First-principles data

When the reaction O-[C4H12NSi]* + Hf(OiPr)4 → O-Hf(OiPr)3* + [C4H12NSi]OiPr (Hf(OiPr)4 = tetraisopropoxohafnium) at a full inhibitor layer of bis(dimethylamino)dimethylsilane (bound by SiMe2(NMe2)2 + H* → SiC4H12N* + C2H7N; 2.1 per nm²), less one molecule per cell, on amorphous SiO2 with 4.1 OH per nm² (1.45 nm² cell, gas at 10 Pa) is calculated with transition-state theory on rev-vdW-DF2//r2SCAN+rVV10 (remark: not checked against measurements; an unconfirmed saddle; crowded by its periodic images; one patch of a glass that a learned potential made; the reference layer relaxed to a lower form; the slab has a lower form; with estimated vibrations), the log10 of the rate constant of the reaction from the adsorbed state in s⁻¹ (250 °C) is -5.2.
When Si-N hydrolysis in Si(NH₂)₂(OH)-NHSiH₃ (SiN cluster model, aqueous, F⁻-assisted) (with 3 extra explicit water molecules and 1 M etchant, via an associative route) is calculated with ωB97M-V/SMD//B3LYP-D4 (remark: this method missed its lab check; the change with temperature is unreliable; ωB97M-V's Si-N barriers are far below those from measured etch rates), the Gibbs energy barrier at 80 °C (largest rise from the reactants or any minimum reached first) is 87.3 kJ/mol and the log10 of the Eyring rate per bond in s⁻¹ (80 °C, 1 mol/L of etchant) is -0.1.
We ran PBEsol on r2SCAN+rVV10 geometries on a free-standing (100) film of 6 cation layers cut from polar orthorhombic (Pca21) Hf0.5Zr0.5O2 (polar axis c, Hf and Zr in alternate planes, 1×2 cell, bare, doped with 2 La for Hf and 1 O vacancy per 51 Å² cell, dopants in the second cation layer at the face with the lower vacuum level before doping) (remark: the same calculation in r2SCAN+rVV10 missed its lab check; the doped film is only metastable with the dopants in the middle) and found that its segregation energy from the film's middle (negative if favorable) is -0.162 eV per La.
We ran r²SCAN on Zr at the (10-12)[1-210] symmetric tilt grain boundary in hcp Ru (one solute atom per 0.69 nm²) (remark: only its sign was checked against measurements) and found that its Rice-Wang change in the work of separation per solute atom (negative if embrittling) (solute left where the cleavage finds it) is -0.21 eV and its change in the work of separation per area (solute left where the cleavage finds it) is -0.05 J/m².
When the gas-phase dissociation Cu(NEt2) → Cu + NEt2 is calculated with ωB97M-V//ωB97X-D3(BJ) (remark: not checked against measurements), the bond dissociation energy at 0 K is 1.97 eV.
We ran HSE06-D3(BJ)//r2SCAN+rVV10 on the reaction O-H* + Ru(tmm)(CO)3 → O-Ru(CO)3(tmm·H)* (Ru(tmm)(CO)3 = tricarbonyl(trimethylenemethane)ruthenium) at a full inhibitor layer of acetylacetone (enol) (bound by Hacac + OH* → C5H7O2* + H2O; 2.8 per nm²) on wurtzite CoO(0001) with 5.7 bridging OH per nm² (a model of native cobalt oxide) (slab cell with a surface area of 1.40 nm²) (remark: not checked against measurements; from a constrained structure, not a true saddle; other bonds change too) and found that its transition-state energy (relative to the separated reactants) is 1.98 eV, its activation barrier (from the adsorbed state) is 2.51 eV and its shift of the transition-state energy by the inhibitor (inhibited less uninhibited surface, each at its best site) is 1.61 eV.
When TiCl₄ adsorbed on 4H-SiC(0001) with monolayer H termination of the top Si atoms (molecularly adsorbed at 1.02 per nm²) is calculated with RPA+rSE@PBEsol//r2SCAN+rVV10 (remark: not checked against measurements), the adsorption energy (negative if bound) is -0.30 eV.
We ran PBEsol ΔSCF on r2SCAN+rVV10 geometries on an N atom (bonded to 2 C and Hf, and to Si of the surface; one of 3 alike) of intact adsorbed HfCp(NMe2)3 on clean CoSi₂(111) with the surface stacking sequence Si/Co/Si (coverage 0.91 × 10¹⁴ cm⁻²) (remark: its lab check passed, but had no case like this) and found that its core-level N 1s binding energy (from the Fermi level, calibrated to one measured line) is 399.27 eV.
We ran r2SCAN+rVV10//rev-vdW-DF2 on the reaction Co(iPr-dad)2(g) + 3/2 Al(CH3)2Cl(g) → CoAl(s) + 1/2 AlCl3(g) + 23/6 CH3CHCH2(g) + 4 HCN(g) + 7/2 CH4(g) (iPr-dad: 1,4-diisopropyl-1,4-diazabutadiene) (remark: this method missed its lab check, putting depositions too far uphill) and found that its electronic reaction energy is 5.66 eV, its reaction free energy with each gas at 1 bar (200 °C) is -1.95 eV, its reaction free energy with each gas at 1 bar (300 °C) is -3.38 eV and its reaction free energy with each gas at 1 bar (400 °C) is -4.79 eV.
When the CsCl-type NiAl Σ5(310)[001] STGB decorated with F interstitials (solute coverage 1.29 atoms/nm²) is calculated with r²SCAN, the shortest F-Al distance is 1.86 Å and the expansion normal to the boundary, relative to the clean one is 0.09 Å.
When the aqueous equilibrium [Cu(CN)3]²⁻ + CN⁻ ⇌ [Cu(CN)4]³⁻ (ligand, in any protonation state: cyanide) is calculated with ωB97M-V/SMD//B3LYP-D4 with 12 explicit outer waters (remark: this method missed its lab check; the method's mean absolute error on like measurements is 1.8 log units), the log10 of the binding constant at 25 °C is 0.5 and the standard Gibbs energy of reaction at 25 °C is -2.7 kJ/mol.
When adsorbed SiHF₃ on the Ru/Si-terminated (110) surface of CsCl-type RuSi is calculated with detailed balance with unit sticking on rev-vdW-DF2 (remark: this method missed its lab check on binding energies; a pose with a barely broken bond is lower; some starts fell apart, so it may be short-lived), the log10 of the desorption rate constant in s⁻¹ (200 °C) is 13.5, the log10 of the desorption rate constant in s⁻¹ (300 °C) is 13.7 and the log10 of the desorption rate constant in s⁻¹ (400 °C) is 13.8.
We ran GGA-PBEsol on Sr₂Cu₂O₅ (Pbam) (r2SCAN-relaxed structure, c < a < b) (remark: it has a gap, or nearly one, in some functional, so may be no metal) and found that its product ρλ of resistivity and mean free path (constant mean free path, along a) is 58.8 ×10⁻¹⁶ Ω m², its product ρλ of resistivity and mean free path (constant mean free path, along b) is 106 ×10⁻¹⁶ Ω m², its product ρλ of resistivity and mean free path (constant mean free path, along c) is 16.6 ×10⁻¹⁶ Ω m² and its product ρλ of resistivity and mean free path (constant mean free path, from the conductivity's mean over directions) is 34.6 ×10⁻¹⁶ Ω m².
We ran ωB97M-V//PBE0-D3(BJ) on the gas-phase reaction CH2CCHC(CH2)OH → CH2CCHC(CH2)O + H (remark: not checked against measurements) and found that its reaction enthalpy at 298 K is 351.1 kJ/mol.
We ran r2SCAN+rVV10 on a vacuum-separated Hf₀.₅Zr₀.₅O₂ (011) slab containing 8 cation planes and constructed from the non-centrosymmetric orthorhombic structure (space group Pca2_1) (polar axis c, Hf and Zr in alternate planes, at -1.5% biaxial strain, with 1 × (OH⁻ added on the positive face and H⁺ added on the negative face) per 36 Å² cell) (remark: not checked against measurements) and found that its mean bond length in cation layer 1 (counted from the polarization's positive face) is 2.076 Å, its mean bond length in cation layer 2 (counted from the polarization's positive face) is 2.122 Å, its mean bond length in cation layer 3 (counted from the polarization's positive face) is 2.133 Å, its mean bond length in cation layer 4 (counted from the polarization's positive face) is 2.130 Å, its mean bond length in cation layer 5 (counted from the polarization's positive face) is 2.129 Å and its mean bond length in cation layer 6 (counted from the polarization's positive face) is 2.129 Å.
We ran HSE on interstitial H near the interface of amorphous HfO2 on amorphous InGa3Zn2O8 (3.8 Å into the amorphous HfO2 from interface 2, bonded to 1 O at charge +1, bonded to 3 Hf at charge -1) (remark: one site in one model; one charge is only metastable; this method missed its lab check; includes rebonding) and found that its vertical level above valence band of amorphous InGa3Zn2O8 (charge 0 to +1) is 0.81 eV, its relaxation energy after the vertical transition (charge 0 to +1) is 4.72 eV and its mass-weighted displacement ΔQ between the charge states (+1/0) is 6.8 amu^½ Å.
We ran HSE06 on r2SCAN geometries on B-doped 4H-SiC (P6₃mc, 3.0×10²¹ cm⁻³, 6.25% of Si sites substituted) (periodic supercell, dopant charge state q = 0, h site next to 4 C, undoped r2SCAN cell parameters, site point group 3m, SOC not included) (remark: not checked against measurements; another form is close in energy, and other methods may prefer it) and found that its shift on doping of the lowest level into which the valence band edge splits is -0.371 eV, its spectral weight of the lowest level into which the valence band edge splits is 12 %, its shift on doping of the second-lowest level into which the valence band edge splits is 0.449 eV and its spectral weight of the second-lowest level into which the valence band edge splits is 85 %.
We ran rev-vdW-DF2//r2SCAN+rVV10 on the reaction HfCp(NMe2)3 → C11H22HfN3* + H* (by C-H scission; HfCp(NMe2)3 = (cyclopentadienyl)tris(dimethylamido)hafnium) at a full inhibitor layer of iodoethane (bound by EtI → C2H4* + I* + ½ H2; 2.7 per nm²) on bare W(110) (1.48 nm² cell) (remark: not checked against measurements; a product has no bond to the surface, and might desorb; the inhibitors move aside, over an unknown barrier) and found that its reaction energy (from the separated reactants to the adsorbed products) is -0.20 eV.
When the gas-phase dissociative electron attachment e⁻ + Ga(allyl) → Ga⁻ + allyl is calculated with PBE0-D3(BJ)//ωB97X-D3(BJ) (remark: not checked against measurements; an atom's spin-orbit lowering may be too small), the thermochemical threshold energy at 0 K is 1.90 eV.
We ran LC-ωPBE-D3(BJ)/SMD//B3LYP-D4 on the breaking of the Si–H bond in SiHF₂-H by aqueous HF₂⁻ (with 3 extra explicit water molecules and 1 M etchant, via an associative route) (remark: this method missed its lab check; no saddle was found, so a constrained structure stands in for it; in ωB97M-V/SMD it lies below a neighboring minimum, so is no barrier from that side) and found that its Gibbs energy of the first transition state relative to the separated reactants (Si-F forms, 25 °C) is 27.0 kJ/mol.
We ran ωB97M-V//PBE0-D3(BJ) on the gas-phase reaction Si(NHiPr)(OMe)3 → SiH(OMe)3 + HN=CMe2 (remark: not checked against measurements) and found that its reaction enthalpy at 298 K is 155.8 kJ/mol, its Gibbs energy of reaction at 298 K and 1 bar is 100 kJ/mol, its Gibbs energy of reaction at 500 K and 1 bar is 60 kJ/mol and its Gibbs energy of reaction at 700 K and 1 bar is 21 kJ/mol.
We ran transition-state theory on optB88-vdW//r2SCAN+rVV10 on the reaction Si-H* + SiCl4 → Si-SiCl3* + HCl on (110)-oriented silicon terminated with one hydrogen per topmost surface atom (10 Pa gas pressure, 1.25 nm² cell) (remark: r2SCAN+rVV10 missed its lab check on sticking probabilities; with estimated vibrations) and found that its log10 of the net rate per site in s⁻¹, ignoring competing reactions (150 °C) is -27.4, its log10 of the net rate per site in s⁻¹, ignoring competing reactions (250 °C) is -22.1, its log10 of the net rate per site in s⁻¹, ignoring competing reactions (350 °C) is -18.5 and its log10 of the net rate per site in s⁻¹, ignoring competing reactions (450 °C) is -15.9.
When a Ga atom (neighbours O at 1.88, 1.93 and 1.97 Å; H at 1.84 Å; nearest metal Ga at 2.93 Å; 1.84 Å from the defect) with the most spin in its sphere at an O vacancy holding one H (charge 0; as H on metal; the missing O was bonded to 2 Ga and 2 Zn; nearest metals Ga at 1.9 Å, Zn at 2.1 Å, Ga at 2.1 Å, Zn at 3.2 Å and Ga at 3.2 Å) in amorphous Ga-Zn oxide (Ga:Zn = 2:1) is calculated with HSE06 on r2SCAN geometries (remark: a learned potential made the glass; this form is never the stable one in HSE06), the net s spin on the atom (in its PAW sphere) is 0.124 electrons, the net p spin on the atom (in its PAW sphere) is 0.107 electrons and the net d spin on the atom (in its PAW sphere) is 0.006 electrons.
We ran r2SCAN+rVV10 on the reaction [C4H10O3P]* + Ru(tmm)(CO)3 → [C4H10O3P]Ru(tmm)(CO)2* + CO (Ru(tmm)(CO)3 = tricarbonyl(trimethylenemethane)ruthenium) at a full inhibitor layer of butylphosphonic acid (bound by BuPO3H2 + OH* → PC4H10O3* + H2O; 5.4 per nm²), less one molecule per cell, on a-Al₂O₃ (7.2 OH/nm²) (slab cell with a surface area of 1.11 nm²) (remark: one patch of a glass that a learned potential made; the reference layer relaxed to a lower form; the slab has a lower form) and found that its reacting Ru-O distance at the transition state is 2.85 Å and its reacting Ru-C distance at the transition state is 2.90 Å.